Calculated properties

At the PET-OMat-S (machine-learned potential) level, rhombohedral Mg3Zn8Al (R3m, rhombohedral) shows a C44 of 11.89 GPa and a Poisson's ratio (Hill) of 0.386. According to r²SCAN, trigonal Ba3SrTa2O9 (P-3m1, trigonal) has a C44 of 67.59 GPa, a Poisson's ratio (Hill) of 0.269, an aggregate compressional wave velocity VP of 5.133 km/s, a transverse elastic wave velocity in the polycrystal of 2.885 km/s and a θD^el of 382.6 K. At the PET-OMat-S (machine-learned potential) level, TiFe2Co5 (I4/mmm) shows a C44 of 114.1 GPa, a Poisson's ratio (Hill) of 0.329, an aggregate compressional wave velocity VP of 5.553 km/s, a transverse elastic wave velocity in the polycrystal of 2.804 km/s and a θD^el of 412.4 K. At the PET-OMat-S (machine-learned potential) level, rhombohedral Nb8CuNi3Al12 (R-3m, rhombohedral) shows a C44 of 103.4 GPa, an ω_max(Γ) of the simulation cell of 518.5 1/cm, an E_mix (ref. Nb2CuAl3 and Nb2NiAl3, both R-3m) of -1.793 meV atom⁻¹, a Poisson's ratio (Hill) of 0.213, an aggregate compressional wave velocity VP of 6.935 km/s and a transverse elastic wave velocity in the polycrystal of 4.187 km/s. At the PET-OMAD-S (machine-learned potential) level, trigonal ordered Ga0.5Al1.5NP (P3m1, trigonal) shows a C44 of 48.15 GPa, a Poisson's ratio (Hill) of 0.305, an empirically estimated Vickers hardness of 7.473 GPa, an aggregate compressional wave velocity VP of 7.338 km/s, a transverse elastic wave velocity in the polycrystal of 3.885 km/s and a θD^el of 521.5 K. According to MACE-MPA-0 (machine-learned potential), trigonal Zr3TaC2 (P-3m1, trigonal) has a C44 of 18.29 GPa, an ω_max(Γ) of the simulation cell of 547.5 1/cm, an E_mix (ref. Ta2C and Zr2C, both P-3m1) of 27.09 meV atom⁻¹ and a Poisson's ratio (Hill) of 0.340. According to SevenNet-0 (machine-learned potential), trigonal LaZn2As2 (P-3m1, trigonal) has a C44 of 28.19 GPa, a Poisson's ratio (Hill) of 0.348, an aggregate compressional wave velocity VP of 3.948 km/s, a transverse elastic wave velocity in the polycrystal of 1.905 km/s and a θD^el of 226.6 K. At the SevenNet-0 (machine-learned potential) level, rhombohedral LiFeSn2O6 (R3, rhombohedral) shows a C44 of 63.48 GPa, an ω_max(Γ) of the simulation cell of 642.1 1/cm, a Poisson's ratio (Hill) of 0.284, an aggregate compressional wave velocity VP of 6.017 km/s, a transverse elastic wave velocity in the polycrystal of 3.303 km/s and a θD^el of 486.0 K. At the PET-MAD-S 1.6 (machine-learned potential) level, tetragonal Sc5RuAu4 (P4/mmm, tetragonal) shows a C44 of 52.36 GPa and a Poisson's ratio (Hill) of 0.310. According to MACE-MPA-0+D3(BJ) (machine-learned potential), BaSb2B2O7 (R32) has a C44 of 24.98 GPa, a Poisson's ratio (Hill) of 0.327, an aggregate compressional wave velocity VP of 4.853 km/s, a transverse elastic wave velocity in the polycrystal of 2.462 km/s and a θD^el of 341.6 K. According to PET-MAD-S 1.6 (machine-learned potential), trigonal W2TiSiC4 (P3m1, trigonal) has a C44 of 64.19 GPa, a Poisson's ratio (Hill) of 0.343, an aggregate compressional wave velocity VP of 5.984 km/s, a transverse elastic wave velocity in the polycrystal of 2.929 km/s and a θD^el of 425.7 K. At the PET-OMat-S (machine-learned potential) level, tetragonal ScFe2Pt9 (P4/mmm, tetragonal) (remark: not the ground state) shows a C44 of 109.4 GPa and a Poisson's ratio (Hill) of 0.318. According to MACE-MPA-0 (machine-learned potential), tetragonal NbAu4Ag (P4/mmm, tetragonal) has a C44 of 40.52 GPa, a Poisson's ratio (Hill) of 0.385, an aggregate compressional wave velocity VP of 3.338 km/s, a transverse elastic wave velocity in the polycrystal of 1.442 km/s and a θD^el of 185.3 K. At the MACE-MPA-0 (machine-learned potential) level, CoAg (P-3m1) shows a C44 of 33.38 GPa, a Poisson's ratio (Hill) of 0.339, an aggregate compressional wave velocity VP of 4.400 km/s, a transverse elastic wave velocity in the polycrystal of 2.170 km/s and a θD^el of 295.8 K. According to PET-OMat-S (machine-learned potential), rhombohedral CdIn4P4Se (R3m, rhombohedral) has a C44 of 23.45 GPa, a Poisson's ratio (Hill) of 0.287, an aggregate compressional wave velocity VP of 4.393 km/s, a transverse elastic wave velocity in the polycrystal of 2.399 km/s and a θD^el of 265.3 K. According to MACE-MPA-0 (machine-learned potential), AlB2-type WB2 (P6/mmm) has a C44 of 90.21 GPa, a Poisson's ratio (Hill) of 0.271, an aggregate compressional wave velocity VP of 5.859 km/s, a transverse elastic wave velocity in the polycrystal of 3.283 km/s and a θD^el of 527.8 K. At the PET-OMAD-S (machine-learned potential) level, tetragonal BaScZn2 (P4/mmm, tetragonal) shows a C44 of 23.33 GPa, a Poisson's ratio (Hill) of 0.282, an aggregate compressional wave velocity VP of 3.620 km/s, a transverse elastic wave velocity in the polycrystal of 1.994 km/s and a θD^el of 230.4 K. According to HSE, tetragonal Sr2ZnGe2OS6 (P-421m, tetragonal) has a C44 of 19.69 GPa, a Poisson's ratio (Hill) of 0.282, an aggregate compressional wave velocity VP of 4.706 km/s, a transverse elastic wave velocity in the polycrystal of 2.594 km/s and a θD^el of 301.6 K. According to SevenNet-l3i5+D3(BJ) (machine-learned potential), trigonal Ga2Al2NP3 (P3m1, trigonal) has a C44 of 33.19 GPa, a Poisson's ratio (Hill) of 0.343, an empirically estimated Vickers hardness of 4.837 GPa, an aggregate compressional wave velocity VP of 6.145 km/s, a transverse elastic wave velocity in the polycrystal of 3.002 km/s and a θD^el of 386.4 K. According to PET-MAD-S 1.6 (machine-learned potential), tetragonal Al4SbTe3 (I4/mmm, tetragonal) has a C44 of 35.82 GPa, an ω_max(Γ) of the simulation cell of 213.5 1/cm, a Poisson's ratio (Hill) of 0.230, an aggregate compressional wave velocity VP of 4.808 km/s, a transverse elastic wave velocity in the polycrystal of 2.848 km/s and a θD^el of 325.0 K. According to PET-OMat-S (machine-learned potential), hexagonal Hf3Pd3BiSb2 (P-62m, hexagonal) has a C44 of 49.36 GPa, an ω_max(Γ) of the simulation cell of 203.3 1/cm and a Poisson's ratio (Hill) of 0.432. At the SevenNet-0 (machine-learned potential) level, tetragonal ZrRhAg2 (I4/mmm, tetragonal) shows a C44 of 46.40 GPa, a Poisson's ratio (Hill) of 0.394, an aggregate compressional wave velocity VP of 4.446 km/s, a transverse elastic wave velocity in the polycrystal of 1.858 km/s and a θD^el of 241.2 K. According to SevenNet-l3i5 (machine-learned potential), tetragonal LaNbPO (P4/nmm, tetragonal) has a C44 of 27.61 GPa, a Poisson's ratio (Hill) of 0.296, an aggregate compressional wave velocity VP of 4.482 km/s, a transverse elastic wave velocity in the polycrystal of 2.411 km/s and a θD^el of 299.2 K. According to HSE, tetragonal LiAgAlGaS4 (I-4, tetragonal) has a C44 of 33.74 GPa, an E_mix (ref. LiAgAl2S4 and LiAgGa2S4, both I-4) of 2.067 meV atom⁻¹, a Poisson's ratio (Hill) of 0.313, an aggregate compressional wave velocity VP of 5.072 km/s, a transverse elastic wave velocity in the polycrystal of 2.648 km/s and a θD^el of 320.9 K.